Formula & Case & Method & Remark & Result \\
\hline
CH$_2$CH* → C$_2$H$_2$* + H* on Ni/Si-terminated NiSi(111) & - & harmonic transition-state theory on r2SCAN+rVV10//rev-vdW-DF2 & the same calculation in rev-vdW-DF2 missed its lab check on barriers & log10 of the forward rate constant in s⁻¹ (200 °C) -0.2; log10 of the forward rate constant in s⁻¹ (300 °C) 2.2; log10 of the forward rate constant in s⁻¹ (400 °C) 3.8; log10 of the backward rate constant in s⁻¹ (300 °C, per site at unit coverages) 2.5 \\
CCCHCO* → CHCC* + CO* on Si-terminated CoSi$_2$(111) & - & harmonic transition-state theory on r2SCAN+rVV10//rev-vdW-DF2 & the same calculation in rev-vdW-DF2 missed its lab check on barriers & log10 of the forward rate constant in s⁻¹ (200 °C) 3.6; log10 of the forward rate constant in s⁻¹ (300 °C) 5.4; log10 of the forward rate constant in s⁻¹ (400 °C) 6.7; log10 of the backward rate constant in s⁻¹ (300 °C, per site at unit coverages) 1.2 \\
the reaction MoF5* + Si* → MoF4* + SiF* on Si-terminated Mo3Si(110) & - & harmonic transition-state theory on RPBE//rev-vdW-DF2 & the path may rise further; only an estimate, as no saddle converged & log10 of the forward rate constant in s⁻¹ (200 °C, per site at unit coverages) 3.8; log10 of the forward rate constant in s⁻¹ (300 °C, per site at unit coverages) 5.4; log10 of the forward rate constant in s⁻¹ (400 °C, per site at unit coverages) 6.5 \\
Mo(110) surface reaction step MoOCl$_4$(s) + AlH$_3$(s) → AlH$_3$Cl(s) + MoOCl$_3$(s), with (s) denoting an adsorbed surface species & - & harmonic transition-state theory on rev-vdW-DF2 & this method missed its lab check on barriers; the barrier may be far too high, as the path may not begin at the reactant's lowest pose; only an estimate, as no saddle converged & log10 of the forward rate constant in s⁻¹ (200 °C, per site at unit coverages) 4.9; log10 of the forward rate constant in s⁻¹ (300 °C, per site at unit coverages) 6.1; log10 of the forward rate constant in s⁻¹ (400 °C, per site at unit coverages) 7.0 \\
elementary step CF$_3$CO* + * → CCF$_3$* + O* on Ir(111) & - & harmonic transition-state theory on rev-vdW-DF2 & this method missed its lab check on barriers & log10 of the forward rate constant in s⁻¹ (200 °C) -1.5; log10 of the forward rate constant in s⁻¹ (300 °C) 1.0; log10 of the forward rate constant in s⁻¹ (400 °C) 2.8; log10 of the backward rate constant in s⁻¹ (300 °C, per site at unit coverages) -3.1 \\
reaction Ti(NH2)CpCl* → TiCpCl* + NH2* on N/Ti-terminated TiN(100) & - & harmonic transition-state theory on r2SCAN+rVV10//rev-vdW-DF2 & the same calculation in rev-vdW-DF2 missed its lab check on barriers & log10 of the forward rate constant in s⁻¹ (200 °C) 0.6; log10 of the forward rate constant in s⁻¹ (300 °C) 2.8; log10 of the forward rate constant in s⁻¹ (400 °C) 4.3; log10 of the backward rate constant in s⁻¹ (300 °C, per site at unit coverages) 11.3 \\
TiF$_4$* + SiH$_3$* → TiF$_3$* + SiH$_3$F* on C54-TiSi$_2$(111) (Si termination) & - & harmonic transition-state theory on RPBE//rev-vdW-DF2 & only an estimate, as no saddle converged & log10 of the forward rate constant in s⁻¹ (200 °C, per site at unit coverages) 2.3; log10 of the forward rate constant in s⁻¹ (300 °C, per site at unit coverages) 4.0; log10 of the forward rate constant in s⁻¹ (400 °C, per site at unit coverages) 5.2; log10 of the backward rate constant in s⁻¹ (300 °C, per site at unit coverages) 5.7 \\
dissociation of adsorbed Cp into adsorbed cyclo[CCHCHCHCH] and an adsorbed H atom on Ru(10-11) & - & harmonic transition-state theory on RPBE//rev-vdW-DF2 & - & log10 of the forward rate constant in s⁻¹ (200 °C) 7.2; log10 of the forward rate constant in s⁻¹ (300 °C) 8.3; log10 of the forward rate constant in s⁻¹ (400 °C) 9.0; log10 of the backward rate constant in s⁻¹ (300 °C, per site at unit coverages) 7.7 \\
the reaction Rh(CH2CHCHCH2)(Cp)* + O* → Rh(cyclo[CCHCHCHCH])(CH2CHCHCH2)* + OH* on Rh(111) & - & harmonic transition-state theory on rev-vdW-DF2 & this method missed its lab check on barriers & log10 of the forward rate constant in s⁻¹ (200 °C, per site at unit coverages) 0.7; log10 of the forward rate constant in s⁻¹ (300 °C, per site at unit coverages) 2.8; log10 of the forward rate constant in s⁻¹ (400 °C, per site at unit coverages) 4.3; log10 of the backward rate constant in s⁻¹ (300 °C, per site at unit coverages) -2.2 \\
Si$_3$H$_8$* → SiH$_3$SiH$_2$* + SiH$_3$* on Si-terminated NbSi$_2$(10-12) & - & harmonic transition-state theory on r2SCAN+rVV10//rev-vdW-DF2 & the same calculation in rev-vdW-DF2 missed its lab check on barriers; it probably has a faster way to split; no saddle was found on the path & log10 of the forward rate constant in s⁻¹ (200 °C) 13.0; log10 of the forward rate constant in s⁻¹ (300 °C) 13.1; log10 of the forward rate constant in s⁻¹ (400 °C) 13.1; log10 of the backward rate constant in s⁻¹ (300 °C, per site at unit coverages) 4.0; log10 of the reaction probability per collision from the gas (300 °C) 0.0 \\
the reaction SiH3SiHSiH3* → SiH3SiH* + SiH3* on Ru/Si-terminated CsCl-type RuSi(110) & - & harmonic transition-state theory on rev-vdW-DF2 & this method missed its lab check on barriers; a bond is so stretched that an adsorbate may be little more than its pieces; the surface itself rearranges; only an estimate, as no saddle converged & log10 of the forward rate constant in s⁻¹ (200 °C) 5.7; log10 of the forward rate constant in s⁻¹ (300 °C) 6.9; log10 of the forward rate constant in s⁻¹ (400 °C) 7.7; log10 of the backward rate constant in s⁻¹ (300 °C, per site at unit coverages) 6.2 \\
the reaction Al(acac)(CH3)* → Al(acac)* + CH3* on Al/Rh-terminated RhAl(110) & acac: acetylacetonate & harmonic transition-state theory on r2SCAN+rVV10//rev-vdW-DF2 & the same calculation in rev-vdW-DF2 missed its lab check on barriers & log10 of the forward rate constant in s⁻¹ (200 °C) 2.4; log10 of the forward rate constant in s⁻¹ (300 °C) 4.7; log10 of the forward rate constant in s⁻¹ (400 °C) 6.2; log10 of the backward rate constant in s⁻¹ (300 °C, per site at unit coverages) 5.0 \\
SiCl$_3$CH$_3$* → CH$_3$* + SiCl$_3$* on Si-terminated TaSi$_2$(10-12) & - & harmonic transition-state theory on rev-vdW-DF2 & this method missed its lab check on barriers & log10 of the forward rate constant in s⁻¹ (200 °C) -4.6; log10 of the forward rate constant in s⁻¹ (300 °C) -1.7; log10 of the forward rate constant in s⁻¹ (400 °C) 0.3; log10 of the backward rate constant in s⁻¹ (300 °C, per site at unit coverages) -5.2; log10 of the reaction probability per collision from the gas (300 °C) -14.4 \\
the reaction Ru(CH3NC(CH3)NCH2)(Me-amd)(CO)2* → Ru(Me-amd)(CO)2* + CH3NC(CH3)NCH2* on Al-terminated RuAl(100) & Me-amd: N,N'-dimethylacetamidinate & harmonic transition-state theory on RPBE//rev-vdW-DF2 & - & log10 of the forward rate constant in s⁻¹ (200 °C) 13.0; log10 of the forward rate constant in s⁻¹ (300 °C) 13.1; log10 of the forward rate constant in s⁻¹ (400 °C) 13.1; log10 of the backward rate constant in s⁻¹ (300 °C, per site at unit coverages) 0.4 \\
step in which adsorbed Al(CH$_3$)$_3$ and adsorbed TaCl$_5$ react to give adsorbed Al(CH$_3$)$_3$Cl and adsorbed TaCl$_4$ on Al-terminated Al$_3$Ta(110) & - & harmonic transition-state theory on rev-vdW-DF2 & this method missed its lab check on barriers; further bonds break past the saddle & log10 of the forward rate constant in s⁻¹ (200 °C, per site at unit coverages) 6.1; log10 of the forward rate constant in s⁻¹ (300 °C, per site at unit coverages) 7.1; log10 of the forward rate constant in s⁻¹ (400 °C, per site at unit coverages) 7.8 \\
the reaction (CH3)3CN* → CH3C(CH2)(CH3)N* + H* on Mo/Si-terminated tetragonal MoSi2(110) & - & harmonic transition-state theory on optB88-vdW//rev-vdW-DF2 & the same calculation in rev-vdW-DF2 missed its lab check on barriers & log10 of the forward rate constant in s⁻¹ (200 °C) 0.8; log10 of the forward rate constant in s⁻¹ (300 °C) 2.8; log10 of the forward rate constant in s⁻¹ (400 °C) 4.2; log10 of the backward rate constant in s⁻¹ (300 °C, per site at unit coverages) 6.4 \\
formation of Al(CH$_3$CH(CH$_2$)CH$_3$)* and F* from Al(CH$_3$CH(CH$_2$)CH$_3$)F* on the NiAl(110) surface terminated by aluminum and nickel & - & harmonic transition-state theory on r2SCAN+rVV10//rev-vdW-DF2 & the same calculation in rev-vdW-DF2 missed its lab check on barriers & log10 of the forward rate constant in s⁻¹ (200 °C) 4.4; log10 of the forward rate constant in s⁻¹ (300 °C) 5.9; log10 of the forward rate constant in s⁻¹ (400 °C) 7.0; log10 of the backward rate constant in s⁻¹ (300 °C, per site at unit coverages) 12.7 \\
the reaction Al(C2H5)2(Cp)* → Al(C2H5)(Cp)* + C2H5* on Al/Sc-terminated Al3Sc(111) & - & harmonic transition-state theory on rev-vdW-DF2 & this method missed its lab check on barriers & log10 of the forward rate constant in s⁻¹ (200 °C) 8.2; log10 of the forward rate constant in s⁻¹ (300 °C) 9.1; log10 of the forward rate constant in s⁻¹ (400 °C) 9.7; log10 of the backward rate constant in s⁻¹ (300 °C, per site at unit coverages) 7.6; log10 of the reaction probability per collision from the gas (300 °C) 0.0 \\
reaction Ta(N(CH3)2)2(NH)* → Ta(HN(CH3)2)(N(CH3)2)N* on N-terminated ε-TaN(10-11) & - & harmonic transition-state theory on optB88-vdW//rev-vdW-DF2 & the same calculation in rev-vdW-DF2 missed its lab check on barriers & log10 of the forward rate constant in s⁻¹ (200 °C) -3.7; log10 of the forward rate constant in s⁻¹ (300 °C) -0.7; log10 of the forward rate constant in s⁻¹ (400 °C) 1.3; log10 of the backward rate constant in s⁻¹ (300 °C) 5.0 \\
elementary step CHCHCHCHCHC* + * → CHCHCCHCHC* + H* on Ni(111) & - & harmonic transition-state theory on RPBE//rev-vdW-DF2 & - & log10 of the forward rate constant in s⁻¹ (200 °C) 7.4; log10 of the forward rate constant in s⁻¹ (300 °C) 8.5; log10 of the forward rate constant in s⁻¹ (400 °C) 9.3; log10 of the backward rate constant in s⁻¹ (300 °C, per site at unit coverages) 8.3 \\
CH$_2$CNCH$_2$* → CH$_2$CN* + CH$_2$* on Si-terminated NiSi$_2$(111) & - & harmonic transition-state theory on RPBE//rev-vdW-DF2 & - & log10 of the forward rate constant in s⁻¹ (200 °C) 5.9; log10 of the forward rate constant in s⁻¹ (300 °C) 7.4; log10 of the forward rate constant in s⁻¹ (400 °C) 8.5; log10 of the backward rate constant in s⁻¹ (300 °C, per site at unit coverages) 5.7 \\
surface reaction AlH(CH$_3$)$_2$Br* → AlH(CH$_3$)$_2$* + Br* on the Al-terminated γ-TiAl(110) surface & - & harmonic transition-state theory on optB88-vdW//rev-vdW-DF2 & the same calculation in rev-vdW-DF2 missed its lab check on barriers; a bond is so stretched that an adsorbate may be little more than its pieces; the barrier may be far too high, as the path may not begin at the reactant's lowest pose; an earlier saddle may be higher & log10 of the forward rate constant in s⁻¹ (200 °C) 8.9; log10 of the forward rate constant in s⁻¹ (300 °C) 9.7; log10 of the forward rate constant in s⁻¹ (400 °C) 10.2 \\
dissociation of adsorbed SiCl into adsorbed Cl and Si on the Ni-terminated δ-Ni$_2$Si(100) surface (lattice parameters b < a < c) & - & harmonic transition-state theory on r2SCAN+rVV10//rev-vdW-DF2 & the same calculation in rev-vdW-DF2 missed its lab check on barriers; the saddle is mainly another motion than the bond's breaking & log10 of the forward rate constant in s⁻¹ (200 °C) 9.0; log10 of the forward rate constant in s⁻¹ (300 °C) 9.6; log10 of the forward rate constant in s⁻¹ (400 °C) 10.0 \\